BEEF-vdW on rescaled rev-vdW-DF2 geometries run on Ir in place of one Si atom 2.5 Å below the Si-terminated tetragonal MoSi2(112) surface (remark: the same calculation in rev-vdW-DF2 missed its lab check on pure metals) finished: substitution energy E_sub (Ir on the Si site, elemental solid reference states) = 1.79 eV, segregation energy relative to the equivalent site 4.4 Å below the surface (negative if this site is favored) = -0.85 eV
BEEF-vdW on rescaled rev-vdW-DF2 geometries run on Rh_Mo in Mo₃Si(110) (Si-terminated, site depth 0.6 Å) (remark: the same calculation in rev-vdW-DF2 missed its lab check on pure metals) finished: substitution energy E_sub (Rh on the Mo site, elemental solid reference states) = -0.30 eV, segregation energy relative to the equivalent site 4.1 Å below the surface (negative if this site is favored) = -0.88 eV
rev-vdW-DF2 run on Rh in place of one Si atom in the top plane of the Co/Si-terminated CoSi(100) surface (remark: this method missed its lab check on pure metals; the clean slab may be magnetic) finished: substitution energy E_sub (Rh on the Si site, elemental solid reference states) = 1.73 eV
rev-vdW-DF2 run on C49-TiSi₂(021), Si-terminated, with one top-plane Si replaced by Ge, a < c < b setting (remark: this method missed its lab check on pure metals; the real surface would probably be partly covered by its own adatoms) finished: substitution energy E_sub (Ge on the Si site, elemental solid reference states) = -0.29 eV, segregation energy relative to the equivalent site 5.4 Å below the surface (negative if this site is favored) = -0.55 eV
RPBE on rescaled rev-vdW-DF2 geometries run on Mg in place of one Ru atom 2.3 Å below the Ru(10-11) surface (remark: the same calculation in rev-vdW-DF2 missed its lab check on pure metals) finished: substitution energy E_sub (Mg on the Ru site, elemental solid reference states) = 0.70 eV, segregation energy relative to the equivalent site 4.4 Å below the surface (negative if this site is favored) = 0.12 eV
rev-vdW-DF2 run on one Nb atom filling a monovacancy 1.8 Å beneath the Rh(100) surface (remark: this method missed its lab check on pure metals) finished: substitution energy E_sub (Nb on the Rh site, elemental solid reference states) = -2.16 eV, segregation energy relative to the equivalent site 3.7 Å below the surface (negative if this site is favored) = -0.50 eV
BEEF-vdW on rescaled rev-vdW-DF2 geometries run on single Sn impurity on a subsurface Ni site 5.2 Å deep in ferromagnetic Ni(100) (remark: the same calculation in rev-vdW-DF2 missed its lab check on pure metals) finished: E_f(Sn_Ni) with μ_Sn from bulk α-Sn and μ_Ni from ferromagnetic bulk Ni = -0.11 eV
RPBE on rescaled rev-vdW-DF2 geometries run on substitutional Sc at the Si site 1.9 Å below the Co/Si-terminated CoSi₂(110) surface (remark: the same calculation in rev-vdW-DF2 missed its lab check on pure metals) finished: substitution energy E_sub (Sc on the Si site, elemental solid reference states) = 0.32 eV, segregation energy relative to the equivalent site 3.8 Å below the surface (negative if this site is favored) = 0.02 eV